Computed values

amorphous In-Zn oxide (In:Zn = 2:1), In atom (bonded to 6 O; 2.80 Å from the defect) at interstitial H (charge -1; as a hydroxyl; nearest metals Zn at 2.4 Å, Zn at 2.6 Å, In at 2.7 Å, In at 2.8 Å and In at 2.8 Å) | DFT (r2SCAN) (remark: such values missed their lab check, which had only other elements; a learned potential made the glass; it may ionize in a larger cell; metals trap two of the electrons, and in HSE06 such forms are almost never as stable as charge +1) | quadrupole coupling constant C_Q of ¹¹⁵In -179 MHz | η (EFG) 0.32
amorphous indium gallium zinc oxide with an atomic ratio of In:Ga:Zn = 10:1:1, In atom (neighbours O at 2.09, 2.10, 2.14, 2.17 and 2.49 Å; nearest metal Zn at 3.22 Å; 1.8 Å from the defect) at an O vacancy (charge +2; the missing O was bonded to 3 In; nearest metals In at 1.8 Å, In at 2.4 Å, In at 2.5 Å, In at 3.2 Å and In at 3.3 Å) | LAK on r2SCAN geometries (remark: such values missed their lab check, which had only other elements; a learned potential made the glass) | quadrupole coupling constant C_Q of ¹¹⁵In -220 MHz | η (EFG) 0.37
amorphous indium gallium oxide with an atomic In:Ga ratio of 2:1, In atom (bonded to 5 O at 2.01 to 2.63 Å), pristine structure from quench run 8 | LAK on r2SCAN geometries (remark: such values missed their lab check, which had only other elements; a learned potential made the glass) | quadrupole coupling constant C_Q of ¹¹⁵In -337 MHz
non-crystalline In2O3, In atom (bonded to 6 O; 3.60 Å from the defect) at interstitial H (charge +1; as a hydroxyl; nearest metals In at 2.4 Å, In at 2.4 Å, In at 2.5 Å, In at 2.7 Å and In at 3.5 Å) | HSE06 on r2SCAN geometries (remark: such values missed their lab check, which had only other elements; a learned potential made the glass; the structure isn't a minimum in HSE06) | quadrupole coupling constant C_Q of ¹¹⁵In 185 MHz
amorphous indium zinc oxide with an atomic In:Zn ratio of 5:1, In atom (bonded to 5 O; 3.82 Å from the defect) at interstitial H (charge +1; as a hydroxyl; nearest metals In at 2.6 Å, In at 2.7 Å, In at 2.8 Å, In at 2.9 Å and In at 3.1 Å) | DFT (r2SCAN) (remark: such values missed their lab check, which had only other elements; a learned potential made the glass) | quadrupole coupling constant C_Q of ¹¹⁵In -180 MHz | η (EFG) 0.21